* LaSc2BiO6 (Pmm2, no. 25), neutral F interstitial, 30-atom supercell: DFT (r2SCAN) net μ_spin per cell 1 Bohr magnetons, largest atomic spin magnetic moment 0.163 Bohr magnetons
* Sr2CuO3 (Immm), Cd substituting for Sr, 1 in 10: vdW-DF-C09 DOS near EF (about ±0.4 eV) 0.129 states/eV per atom
* ZrMnRh2 (P4/mmm, no. 123), neutral Rh monovacancy, 32-atom supercell: DFT-PBEsol (remark: not the ground state) DOS near EF (about ±0.4 eV) 0.555 states/eV per atom, spin polarization near EF -15.63 %, net μ_spin per cell 35.56 Bohr magnetons
* FePtPdNi5 (P4/mmm, no. 123): DFT-PBEsol DOS near EF (about ±0.4 eV) 1.165 states/eV per atom, spin polarization near EF -43.25 %, largest atomic spin magnetic moment 2.865 Bohr magnetons
* Y3Ru2Au (P4/mmm, no. 123), Cu-for-Au substitution, 1-in-4 replacement: r2SCAN+SOC energy of substitution 1.4 eV
* Hf2VSe3Te3 (Cm, no. 8), free-standing 2D crystal, number of layers: 2: r2SCAN+D3(BJ) DOS near EF (about ±0.2 eV) 0.298 states/eV per atom, spin polarization near EF 52.58 %, largest atomic spin magnetic moment 1.721 Bohr magnetons
* strontium chromate (Imma, no. 74): DFT (r2SCAN) electron effective mass m* 2.44 m_e
* nickel dioxide (P63mc, no. 186), free-standing 2D crystal, number of layers: 4: rVV10 calculated Eg 0.8 eV
* MoTlOI4 (P1, no. 1), neutral I monovacancy (site 2 of 2), 28-atom supercell: DFT (r2SCAN) (remark: not the ground state) net μ_spin per cell 5 Bohr magnetons, largest atomic spin magnetic moment 0.893 Bohr magnetons
* (100)-oriented V5Au surface (Cmmm, no. 65), 4.4 Å thin film: DFT (r2SCAN) average nearest-neighbor distance 2.474 Å, height difference between the highest and lowest nuclei in the film 4.006 Å, shortest interatomic distance 2.411 Å
* CuTeSeCl (P21/c, no. 14), free-standing 2D crystal, number of layers: 2: r2SCAN+D4 harmonic mean of the directional hole effective masses 1.232 m_e
* ZrSe2 (R-3m), sheet, 1 layer: TASK harmonic mean of the directional hole effective masses 0.227 m_e